DFT results

## defect chalcopyrite CdAl2S4 (I-4)
r2SCAN+rVV10, averaged at 300 K results
mean hole mass: 2.79 mₑ

## Zn3AsP (Pmm2, no. 25)
r2SCAN+rVV10 results
shear modulus: 37 GPa
Young's modulus: 96 GPa